## Al2GeBr8 (space group C2/m)
r2SCAN+rVV10 results
Ge NQCC (absolute value): 8.08 MHz
maximum germanium nuclear quadrupole resonance (NQR) frequency: 1.29 MHz

## CuF₆NaNi (space group P3̄1c, #163)
r2SCAN+U results
Cu NQCC (absolute value): 0.873 MHz
maximum copper nuclear quadrupole resonance (NQR) frequency: 0.436 MHz
V_zz(Ni): 0.41 ×10²¹ V/m²
quadrupole asymmetry parameter for nickel: 0.00
Ni NQCC (absolute value): 1.59 MHz
maximum nickel nuclear quadrupole resonance (NQR) frequency: 0.795 MHz

## Ce₂Ge₂Mg (space group P4/mbm, #127)
r²SCAN results
Ge NQCC (absolute value): 48.0 MHz
maximum germanium nuclear quadrupole resonance (NQR) frequency: 7.46 MHz

## MnO₆Ta₂ (space group P3̄1m, #162)
r2SCAN+U results
Ta NQCC (absolute value): 1037 MHz
maximum tantalum nuclear quadrupole resonance (NQR) frequency: 222 MHz
V_zz(O): 2.42 ×10²¹ V/m²
quadrupole asymmetry parameter for oxygen: 0.46
O NQCC (absolute value): 1.50 MHz
maximum oxygen nuclear quadrupole resonance (NQR) frequency: 0.433 MHz

## Hf3NiRh2Ga3 (space group P-62m)
r²SCAN results
Ni NQCC (absolute value): 17.6 MHz
maximum nickel nuclear quadrupole resonance (NQR) frequency: 8.78 MHz
V_zz(Rh): 16.6 ×10²¹ V/m²
quadrupole asymmetry parameter for rhodium: 0.00
V_zz(Ga): 4.64 ×10²¹ V/m²
quadrupole asymmetry parameter for gallium: 0.81

## FeIrPdRh (space group P4mm, #99)
r²SCAN results
Pd NQCC (absolute value): 57.1 MHz
maximum palladium nuclear quadrupole resonance (NQR) frequency: 17.1 MHz

## AsGeLaRu₂ (space group I4mm, #107)
r²SCAN results
Ru NQCC (absolute value): 13.4 MHz
maximum ruthenium nuclear quadrupole resonance (NQR) frequency: 3.64 MHz
V_zz(Ge): 10.2 ×10²¹ V/m²
quadrupole asymmetry parameter for germanium: 0.00
Ge NQCC (absolute value): 48.3 MHz
maximum germanium nuclear quadrupole resonance (NQR) frequency: 8.05 MHz

## Ba₂BrClH₂ (space group P4mm, #99)
r²SCAN results
Br NQCC (absolute value): 10.2 MHz
maximum bromine nuclear quadrupole resonance (NQR) frequency: 5.08 MHz
V_zz(Cl): -0.77 ×10²¹ V/m²
quadrupole asymmetry parameter for chlorine: 0.00
Cl NQCC (absolute value): 1.52 MHz
maximum chlorine nuclear quadrupole resonance (NQR) frequency: 0.760 MHz